Crystal & Space group & System & Theory & Vacuum work function [eV] \\
\hline
HfZrGe2 & Pmc21 & (010) surface, 5.3 Å film & r2SCAN & 4.0 \\
MgMnGe & P4/nmm, #129 & (100) facet, 3.8 Å slab & r²SCAN+rVV10 & 4.0 \\
TiMoSn & I4/mmm & (110) surface, 8.9 Å film & HSE06 & 4.5 \\
Nb₂CoAl₃ & P6₃/mmc, #194 & (101̄0) facet, 8.9 Å slab & PBEsol & 4.0 \\
HfVGe & P4/nmm, #129 & (100) facet, 14.6 Å slab & HSE06 & 4.1 \\
Au₃Ga₂Al & - & film with its surfaces parallel to the (001) planes, t_film ≈ 10 Å, surface ∥ parent {001}_tet, Cu replacing the outermost Au & PBEsol & 4.0 \\
Co₂Hf₃Si₄ & C2/m, #12 & (110) facet, 7.1 Å slab & r2SCAN & 3.8 \\
CaPtGa₂ & Cmcm, #63 & (010) facet, 5.0 Å slab & PBEsol & 3.0 \\
YHfPt₄Ga₂ & P6̄m2, #187 & (112̄0) facet, 8.6 Å slab & PBEsol & 4.4 \\
Zr₃PtN & Cmcm, #63 & (110) facet, 12.8 Å slab & HISS & 3.2 \\
InSnSb & P3m1, #156 & (112̄0) facet, 8.6 Å slab & HISS+SOC & 4.3 \\
TaAuAg & P4/nmm & (110) surface, 6.0 Å film & HSE06 & 4.5 \\
ScGeTe₄ & Cmc2₁, #36 & 2D sheet, number of layers: 2 & SOGGA & 4.9 \\
Y₃RhIn₂Al₃ & P6̄2m, #189 & (101̄0) facet, 6.2 Å slab & LDA & 3.6 \\
TaSn2S6 & C2/m & sheet, 2 layers & r²SCAN+D3(BJ) & 5.6 \\
HfRhAs & P-62m & (10-10) surface, 22.9 Å film & r2SCAN & 3.7 \\